DFT results

Compound; Symmetry; System; Functional; net spin moment [μB per atom]
NiAg2Cu4; R3m; at 15 GPa; r²SCAN; 0.06